When Cu1 Mo2 Ti2 (space group I4/mmm) is calculated with GGA-PBEsol, the Poisson's ratio (Hill average) is 0.316, the longitudinal speed of sound in a polycrystal is 6.005 km/s, the transverse speed of sound in a polycrystal is 3.114 km/s and the elastic Debye temperature is 422.6 K.